DFT results

## KInS (#11), +2% biaxial strain in the (001) plane
OFR2 results
volume per atom: 29.7 A^3/atom

## AuAg<sub>2</sub> (#71)
PET-OMAD-S (machine-learned potential) results
volume per atom: 16.7 A^3/atom

## Sr<sub>2</sub>MgI<sub>6</sub> (#12)
vdW-DF3-opt1 results
harmonic mean of the directional hole effective masses: 0.690 mₑ

## BaZnAgGe<sub>2</sub> (#119)
BEEF-vdW results
E<sub>form</sub>: -0.36 eV/atom

## Nb<sub>5</sub>WC<sub>3</sub>N<sub>3</sub> (#156)
PET-OMAD-S (machine-learned potential) results
B<sub>0</sub>: 306 GPa

## AlHfTaO<sub>6</sub> (#102), on the lattice of ScHfTaO6
DFT (PBEsol) results
lowest zone-centre optic mode frequency (negative when imaginary): 41.42 cm-1
one-third of the trace of the high-frequency dielectric tensor: 4.816
isotropically averaged refractive index n(λ → ∞): 2.195
n<sub>e</sub> − n<sub>o</sub>: 0.143

## SbNbO<sub>4</sub> (#36)
DFT (PBEsol) results
lowest zone-centre optic mode frequency (negative when imaginary): 53.83 cm-1

## Zr<sub>2</sub>ZnIn (#139)
MACE-MPA-0 (machine-learned potential) results
lowest zone-centre optic mode frequency (negative when imaginary): 111.5 cm-1

## In2Ga2As3Sb (P3m1)
DFT (PBEsol) results
remark: without LO-TO splitting
highest phonon wavenumber at q = 0 (without LO–TO splitting): 245 cm-1

## MgZn<sub>2</sub>Se<sub>3</sub> (#156)
HLE16 results
calculated smallest valence-to-conduction band gap at the same k-point: 2.835 eV

## TiMn<sub>2</sub>Ga (#225)
MACE-MPA-0 (machine-learned potential) results
E<sub>form</sub>: -0.28 eV/atom

## Ir<sub>4</sub>Ni (#71)
hybrid DFT (HSE06) results
lowest zone-centre optic mode frequency (negative when imaginary): 109.7 cm-1

## SrHgC2O6 (R-3)
DFT (PBEsol) results
lowest zone-centre optic mode frequency (negative when imaginary): 39.36 cm-1
one-third of the trace of the high-frequency dielectric tensor: 3.435
isotropically averaged refractive index n(λ → ∞): 1.853
n<sub>e</sub> − n<sub>o</sub>: -0.298

## CdSiN<sub>2</sub> (#122), at 5 GPa
hybrid DFT (HSE06) results
calculated E<sub>g</sub>: 3.17 eV

## PbHgSnS<sub>3</sub> (#156)
DFT (PBEsol) results
E<sub>form</sub>: -0.36 eV/atom

## LaRuSn (#129)
DFT (PBEsol) results
resistivity ρ at 300 K: 96.6 μΩ cm

## RuCoNiAl<sub>3</sub> (#99), -1% biaxial strain in the (001) plane
DFT (LDA) results
volume per atom: 11.7 A^3/atom

## ordered Cd<sub>0.5</sub>Zn<sub>0.5</sub>Te (#160)
MACE-MPA-0 (machine-learned potential) results
volume per atom: 33.2 A^3/atom

## Ta<sub>2</sub>NbVS<sub>8</sub> (#25)
r²SCAN+rVV10 results
remark: doubtful: it includes the strain energy of another functional's geometry
E<sub>form</sub>: -1.22 eV/atom

## KNa<sub>2</sub>POS<sub>3</sub> (#8), +4.5% biaxial strain in the (001) plane
DFT (r2SCAN) results
remark: without LO-TO splitting
highest phonon wavenumber at q = 0 (without LO–TO splitting): 1024 cm-1

## VRh (Pmma)
SevenNet-l3i5 (machine-learned potential) results
E<sub>form</sub>: -0.39 eV/atom

## ZrSe<sub>2</sub> (#11)
HSEsol results
volume per atom: 22.6 A^3/atom

## CuAg<sub>8</sub> (#139)
DFT (PBEsol) results
E<sub>form</sub>: 0.03 eV/atom

## LiBS<sub>2</sub> (#122)
vdW-DF2 results
volume per atom: 15.4 A^3/atom